DFT results

We ran r²SCAN on HfPdAgIn in F-43m and found that its mean atomic volume is 18.2 Å³ per atom.
We ran r²SCAN on cubic SnAuPdMg in F-43m and found that its average atomic basin volume of magnesium from Bader analysis is 5.7 Å³, its average atomic basin volume of palladium from Bader analysis is 21.6 Å³, its average atomic basin volume of gold from Bader analysis is 24.9 Å³ and its average atomic basin volume of tin from Bader analysis is 19.2 Å³.
When triclinic Ag2RbTeBr8 in P-1 is calculated with r2SCAN+rVV10, the formation energy is -0.63 eV atom⁻¹.
When monoclinic Sc6P5S in C2/m is calculated with r²SCAN, the interband ε_2 averaged over 800–2500 nm is 3.2.
When orthorhombic Ga4Np in Imma is calculated with r²SCAN, the minimum Ga–Ga interatomic distance is 2.60 angstrom and the minimum Np–Ga interatomic distance is 3.03 angstrom.
We ran r2SCAN+U on cubic Mn3CaK4F12 in Im-3m and found that its mean Bader charge on potassium atoms is 0.90 e, its mean Bader charge on calcium atoms is 1.65 e, its mean Bader charge on manganese atoms is 1.64 e and its mean Bader charge on fluorine atoms is -0.85 e.
When monoclinic Mo2LaSbO9 in C2/c is calculated with HSE06, the calculated E_g^dir is 4.37 eV, the calculated E_g^SOC is 4.31 eV and the calculated direct gap E_g,dir with spin-orbit coupling included is 4.36 eV.
We ran r2SCAN+rVV10 shifted to the HSE06 gap on trigonal Bi2K5Rb in P3m1 and found that its refractive index at 589 nm (E ⊥ c) is 2.97 and its refractive index for 589 nm light polarised parallel to the c-axis is 2.47.
We ran r²SCAN on Hf3IrSi3 in C2/m and found that its DOS(E_F) is 0.42 per eV per atom.
When orthorhombic AlMgON in Pca21 is calculated with r²SCAN, the linear pressure coefficient of E_g is 39.3 meV/GPa, the calculated band gap volume deformation potential is -6.34 eV, the calculated direct-gap volume deformation potential a_V is -6.34 eV and the bulk modulus is 161 GPa.
We ran r2SCAN+U on monoclinic MoMg2Na3O6 in C2/m and found that its m_e* is 5.50 mₑ.
We ran r²SCAN on orthorhombic Pd2IrTa in Amm2 and found that its Ta 5d orbital occupancy per atom is 3.7, its mean energy of the filled tantalum 5d states measured from the Fermi level is -3.56 eV, its Pd 4d orbital occupancy per atom is 9.2, its mean energy of the filled palladium 4d states measured from the Fermi level is -3.87 eV, its Ir 5d orbital occupancy per atom is 8.0 and its mean energy of the filled iridium 5d states measured from the Fermi level is -3.30 eV.